Calculated properties

Calculations on orthorhombic BiAu₂Pd₃ in Cmmm, no. 65 with DFT (r2SCAN) yield a distance between the nearest palladium and gold atoms of 2.82 angstrom and a distance between the nearest palladium and bismuth atoms of 2.89 angstrom.
Calculations on orthorhombic Bi₂S₂ICl in Pmm2, no. 25 with r²SCAN+rVV10 yield a distance between the nearest bismuth and chlorine atoms of 2.78 angstrom, a distance between the nearest bismuth and sulfur atoms of 2.81 angstrom and a distance between the nearest bismuth and iodine atoms of 3.07 angstrom.
Calculations on trigonal Hf₃CN₂ in P-3m1, no. 164 with DFT (r2SCAN) yield a distance between the nearest hafnium and nitrogen atoms of 2.26 angstrom and a distance between the nearest hafnium and carbon atoms of 2.27 angstrom.
With r²SCAN+rVV10, we obtain for C12H8F2OS in P-1 a distance between the nearest carbon and hydrogen atoms of 1.08 angstrom, a shortest C–C distance of 1.37 angstrom, a distance between the nearest oxygen and sulfur atoms of 1.44 angstrom and a distance between the nearest sulfur and fluorine atoms of 1.73 angstrom.
Calculations on tetragonal Pt₅Rh₄Ti₄ in I4/m, no. 87 with DFT (r2SCAN) yield a distance between the nearest titanium and rhodium atoms of 2.57 angstrom and a distance between the nearest titanium and platinum atoms of 2.67 angstrom.
With DFT (r2SCAN), we obtain for tetragonal CuNi₂CoN in P4/mmm, no. 123 a distance between the nearest cobalt and nitrogen atoms of 1.85 angstrom, a distance between the nearest nickel and nitrogen atoms of 1.86 angstrom and a distance between the nearest nickel and copper atoms of 2.62 angstrom.
Calculations on RbYSe4 in P4/nbm with r²SCAN+rVV10 yield a shortest Se–Se distance of 2.40 angstrom, a distance between the nearest yttrium and selenium atoms of 2.97 angstrom and a distance between the nearest rubidium and selenium atoms of 3.52 angstrom.
Calculations on rhombohedral Mg₂CdBr₆·12H₂O in R-3, no. 148 with r²SCAN+rVV10 yield a distance between the nearest oxygen and hydrogen atoms of 0.97 angstrom, a distance between the nearest magnesium and oxygen atoms of 2.05 angstrom, a distance between the nearest hydrogen and bromine atoms of 2.27 angstrom and a distance between the nearest cadmium and bromine atoms of 2.79 angstrom.
Calculations on rhombohedral GaPdIr₂Sc₄ in R-3m, no. 166 with DFT (r2SCAN) yield a distance between the nearest scandium and palladium atoms of 2.80 angstrom, a distance between the nearest scandium and iridium atoms of 2.81 angstrom and a distance between the nearest scandium and gallium atoms of 2.84 angstrom.
Calculations on triclinic Mn₃OF₅ in P-1, no. 2 with r²SCAN+U yield a distance between the nearest manganese and oxygen atoms of 1.89 angstrom and a distance between the nearest manganese and fluorine atoms of 2.03 angstrom.
Calculations on orthorhombic Zr₂CeF₁₁ in Ibam, no. 72 with r²SCAN+U yield a distance between the nearest zirconium and fluorine atoms of 2.03 angstrom and a distance between the nearest cerium and fluorine atoms of 2.40 angstrom.
Calculations on cubic PtIrSc₂ in Fm-3m, no. 225 with DFT (r2SCAN) yield a distance between the nearest scandium and iridium atoms of 2.81 angstrom and a distance between the nearest scandium and platinum atoms of 2.81 angstrom.
With DFT (r2SCAN), we obtain for monoclinic Ga₇Zn₅ in C2/m, no. 12 a distance between the nearest zinc and gallium atoms of 2.65 angstrom.
With DFT (r2SCAN), we obtain for hexagonal Ti₆BAs₂ in P-62m, no. 189 a distance between the nearest titanium and boron atoms of 2.33 angstrom and a distance between the nearest titanium and arsenic atoms of 2.62 angstrom.
With DFT (r2SCAN), we obtain for orthorhombic SnTi₅N in Immm, no. 71 a distance between the nearest titanium and nitrogen atoms of 2.01 angstrom and a distance between the nearest titanium and tin atoms of 2.87 angstrom.
With r²SCAN+U, we obtain for monoclinic Pu₂HCl₃ in C2/m, no. 12 a distance between the nearest plutonium and hydrogen atoms of 2.39 angstrom and a distance between the nearest plutonium and chlorine atoms of 2.80 angstrom.
Calculations on tetragonal Cu₂LiAsSe₄ in I-42m, no. 121 with DFT (r2SCAN) yield a distance between the nearest arsenic and selenium atoms of 2.39 angstrom, a distance between the nearest copper and selenium atoms of 2.39 angstrom and a distance between the nearest lithium and selenium atoms of 2.57 angstrom.
With DFT (r2SCAN), we obtain for Li2VTeO6 in Pnn2 a distance between the nearest vanadium and oxygen atoms of 1.91 angstrom, a distance between the nearest tellurium and oxygen atoms of 1.92 angstrom and a distance between the nearest lithium and oxygen atoms of 1.93 angstrom.
Calculations on Ni3Zn2Sb in P-3m1 with DFT (r2SCAN) yield a distance between the nearest nickel and zinc atoms of 2.46 angstrom and a distance between the nearest nickel and antimony atoms of 2.55 angstrom.
Calculations on triclinic Yb₂CuS₂O₁₄Te₂ in P-1, no. 2 with DFT (r2SCAN) yield a distance between the nearest sulfur and oxygen atoms of 1.46 angstrom, a distance between the nearest tellurium and oxygen atoms of 1.88 angstrom, a distance between the nearest copper and oxygen atoms of 1.95 angstrom and a distance between the nearest ytterbium and oxygen atoms of 2.23 angstrom.
Calculations on C13H15Cl4N3O2Sn in P-1 with r²SCAN+rVV10 yield a distance between the nearest nitrogen and hydrogen atoms of 1.03 angstrom, a distance between the nearest hydrogen and carbon atoms of 1.08 angstrom, a distance between the nearest carbon and oxygen atoms of 1.22 angstrom, a distance between the nearest nitrogen and carbon atoms of 1.33 angstrom, a distance between the nearest tin and oxygen atoms of 2.12 angstrom and a distance between the nearest tin and chlorine atoms of 2.40 angstrom.
Calculations on hexagonal Sn₆Fe₆Lu in P6/mmm, no. 191 with DFT (r2SCAN) yield a shortest Fe–Fe distance of 2.70 angstrom, a distance between the nearest iron and tin atoms of 2.70 angstrom and a distance between the nearest lutetium and tin atoms of 2.99 angstrom.
With DFT (r2SCAN), we obtain for tetragonal Co₂SrAsP in I4mm, no. 107 a distance between the nearest cobalt and phosphorus atoms of 2.19 angstrom, a distance between the nearest cobalt and arsenic atoms of 2.31 angstrom and a distance between the nearest strontium and arsenic atoms of 3.24 angstrom.
With DFT (r2SCAN), we obtain for orthorhombic K₂AlSO₄F₃ in Pbcn, no. 60 a distance between the nearest sulfur and oxygen atoms of 1.46 angstrom, a distance between the nearest aluminum and fluorine atoms of 1.76 angstrom and a distance between the nearest potassium and oxygen atoms of 2.67 angstrom.
Calculations on monoclinic Rh₃SrP₂ in C2/m, no. 12 with DFT (r2SCAN) yield a distance between the nearest rhodium and phosphorus atoms of 2.28 angstrom and a distance between the nearest strontium and phosphorus atoms of 3.00 angstrom.
With DFT (r2SCAN), we obtain for MgPt3 in Cmmm a distance between the nearest magnesium and platinum atoms of 2.76 angstrom and a shortest Pt–Pt distance of 2.76 angstrom.
With DFT (r2SCAN), we obtain for Mg16AuAl12 in Cm a distance between the nearest gold and aluminum atoms of 2.64 angstrom, a shortest Al–Al distance of 2.65 angstrom, a distance between the nearest magnesium and gold atoms of 2.83 angstrom, a distance between the nearest magnesium and aluminum atoms of 2.84 angstrom and a shortest Mg–Mg distance of 3.01 angstrom.
With DFT (r2SCAN), we obtain for tetragonal AlCo₂Sc₃ in P4/mmm, no. 123 a distance between the nearest scandium and cobalt atoms of 2.69 angstrom and a distance between the nearest scandium and aluminum atoms of 2.94 angstrom.
Calculations on triclinic RbBr₆Cl in P1, no. 1 with r²SCAN+rVV10 yield a shortest Br–Br distance of 2.40 angstrom, a distance between the nearest bromine and chlorine atoms of 2.47 angstrom and a distance between the nearest rubidium and chlorine atoms of 3.23 angstrom.
With DFT (r2SCAN), we obtain for orthorhombic PdNb₆Ta₅ in Immm, no. 71 a distance between the nearest tantalum and niobium atoms of 2.79 angstrom and a distance between the nearest niobium and palladium atoms of 2.83 angstrom.
Calculations on orthorhombic PtTi in Pnma, no. 62 with DFT (r2SCAN) yield a distance between the nearest titanium and platinum atoms of 2.59 angstrom.
Calculations on Ni2HfSnO6 in R3 with r²SCAN+U yield a distance between the nearest hafnium and oxygen atoms of 2.03 angstrom, a distance between the nearest tin and oxygen atoms of 2.03 angstrom and a distance between the nearest nickel and oxygen atoms of 2.05 angstrom.